First-principles data

[DFT-r2SCAN] rhombohedral C3GePb3Sn in R3m: wavenumber of the lowest-lying optical phonon at the Brillouin zone centre (negative if imaginary) = 28.05 cm-1
[DFT (LDA)] rhombohedral perovskite lanthanum gallate: calculated lowest direct bandgap = 3.677 eV [observed: LaGaO3 (orthorhombic perovskite, Pnma): band gap 4.4 eV]
[MS0] monoclinic Ca4Se3Sr2Te3 in C2/m (remark: doubtful): CBM effective mass = 0.39 m₀
[HSE12s] tetragonal Ga2Hf3Ru4Sc3 in I4/mmm: mean atomic volume = 17.2 Å3/atom
[DFT-PBEsol] MgCd2S2Te in P3m1, at 1.5 GPa: wavenumber of the lowest-lying optical phonon at the Brillouin zone centre (negative if imaginary) = 27.49 cm-1
[DFT-HSE06] Ga2AlPTe3 in Cm: calculated lowest direct bandgap = 0.832 eV
[DFT-PBEsol] trigonal H6IrNaSn in P3m1, cell parameters taken from NaPbIrH6: static dielectric constant = 57.6
[DFT-r2SCAN] orthorhombic C5Si4Sn in Imm2: CBM effective mass = 0.29 m₀
[DFT-PBEsol] orthorhombic CdO2Rb2 in Ibam, cell parameters taken from Rb2ZnO2 (remark: without LO-TO splitting): top zone-centre optical mode = 482 cm-1
[DFT (LDA)] monoclinic In3Sc2Se6Y in C2/m (remark: doubtful: it includes the strain energy of another functional's geometry): heat of formation = -1.20 eV per atom
[HSE06+D3(BJ)] rhombohedral BaGa2H6 in R3m: mean atomic volume = 15.2 Å3/atom
[DFT-r2SCAN] copper (Cu), under uniaxial strain of +1% in the [001] direction: density ρ = 9.218 g/cm³, mean nearest-neighbour distance = 2.518 angstrom, smallest first-neighbour distance of copper = 2.518 angstrom, longest Cu bond length in the first coordination shell = 2.536 angstrom, average transverse strain = -0.426 % [observed: unstrained Cu (Fm-3m): density 8960 kg/m³, or 8.96 g/cm³ (at STP)]
[PET-OMAD-S (machine-learned potential)] PdTeO4 in C2/c: B_0 = 35 GPa
[HSE12s] trigonal N3Y2Zr in P-3m1: wavenumber of the lowest-lying optical phonon at the Brillouin zone centre (negative if imaginary) = 135.9 cm-1
[BEEF-vdW] RbSiH2 in C2: CBM effective mass = 0.49 m₀
[DFT-r2SCAN] TiTaW2 in F-43m: lattice parameter a = 6.404 angstrom, density ρ = 15.08 g/cm³, mean nearest-neighbour distance = 2.773 angstrom
[DFT-PBEsol] orthorhombic Ba2S3Sr in Immm: B_0 = 48 GPa
[v2-sregTM] orthorhombic tin monosulfide in Pnma: calculated band gap = 1.03 eV [observed: band gap 1.06 eV (single crystal, 300 K, indirect, XPS and IPES)]
[r2SCANh] rhombohedral Cl2SSr2 in R-3m: calculated band gap = 4.87 eV
[DFT-r2SCAN] cubic CrMo2W in F-43m, ε_biax = -1.5% in the (001) plane (remark: without LO-TO splitting): top zone-centre optical mode = 281 cm-1
[evGW@r2SCAN] CdAgGaSe2S in P1: calculated band gap = 1.22 eV
[DFT-HSE06] tetragonal AgNiPdSn in I-4m2: calculated band gap = 0.00 eV
[DFT-r2SCAN] cubic PdSiV6 in Pm-3 (remark: without LO-TO splitting): top zone-centre optical mode = 328 cm-1
[SevenNet-l3i5 (machine-learned potential)] GaNbO4 in P2/c: heat of formation = -2.24 eV per atom
[DFT-PBEsol] cubic N2RbV in Fd-3m: birefringence n_∥ − n_⊥ relative to the optic axis = 0.000
[LDA (VWN)] V2Cu3Ir3 in P-6m2: DOS within ~0.2 eV of E_F = 0.698 states/eV per atom
[HSEsol+SOC] rhombohedral barium hexafluorogermanate (BaGeF6) in R-3: CBM effective mass = 0.57 m₀
[DFT-HSE06] TiGe3N4O2 in P1: heat of formation = -0.91 eV per atom
[r2SCAN-L] Hf3B4 in Immm: DOS within ~0.2 eV of E_F = 0.302 states/eV per atom
[EV93] rhombohedral Br6CsI in R-3m (remark: doubtful): CBM effective mass = 0.49 m₀
[DFT-PBEsol] KInS2 in R-3m: heat of formation = -0.94 eV per atom
[DFT-PBEsol] orthorhombic GePt3Si2Ti3 in Imm2: B_0 = 175 GPa